Simulation summary

Task: estimate the optB88-vdW result for Zn7Cu (space group Fmmm) (remark: doubtful: the k-mesh, or the interpolation on it, may be too coarse).
Answer: average DOS within approximately ±0.2 eV of the Fermi level 0.299 states/eV per atom

Task: estimate the LAK result for Hg2CdTe3 (space group P-3m1) (at the lattice parameters of Hg2ZnTe3).
Answer: average DOS within approximately ±0.2 eV of the Fermi level 0.559 states/eV per atom

Q: What does SCAN+rVV10 give for RuRhCo2Al4 (space group I4/mmm)?
A: The average DOS within approximately ±0.2 eV of the Fermi level is 0.237 states/eV per atom.

Q: What does HSE06 give for Rh4Ru (space group R-3m)?
A: The average DOS within approximately ±0.2 eV of the Fermi level is 0.877 states/eV per atom.

Task: estimate the HISS result for IrAl8 (space group I4/mmm) (under biaxial strain of -1.5% in the (110) plane).
Answer: average DOS within approximately ±0.2 eV of the Fermi level 0.344 states/eV per atom, E_strained − E_unstrained 5.205 meV per atom and mean biaxial stress (tension positive) -3.864 GPa

Task: estimate the r²SCAN+D3(BJ) result for In2Ga2Te3O3 (space group Cm).
Answer: average DOS within approximately ±0.2 eV of the Fermi level 0.070 states/eV per atom

Q: What does r²SCAN give for V3Mo3Sb2 (space group R32)?
A: The average DOS within approximately ±0.2 eV of the Fermi level is 0.624 states/eV per atom.

Task: estimate the PBEsol result for Sc3InO (space group Pm-3m) (+1.5% uniaxial strain along [111], other dimensions held).
Answer: average DOS within approximately ±0.2 eV of the Fermi level 0.653 states/eV per atom, E_strained − E_unstrained 2.219 meV per atom and uniaxial stress (tension positive) 2.911 GPa